DFT results

triclinic intermetallic Sr9YAg4Zn2 [P1, no. 1] (two solute atoms near each other) was studied in r²SCAN, where its shortest distance between the two Y atoms equals 3.534 Å.
orthorhombic intermetallic Ba7YAu2Ga2 [Imma, no. 74] (dopants far apart) was studied in r²SCAN, where its shortest distance between the two Y atoms equals 5.071 Å.
Within r²SCAN, monoclinic yttrium niobium carbide Y2Nb16C9 [C2/m, no. 12] (middle dopant pair) is found to have a shortest distance between the two Y atoms of 4.303 Å.